| crystal | space group | functional | result |
|---|---|---|---|
| WTiSi4 | No. 38 | r2SCAN | density of states within about 0.2 eV of the Fermi level 0.523 states/eV per atom |
| HfZr3Ba4O12 | No. 123 | r2SCAN | volume 14.8 Å³ per atom |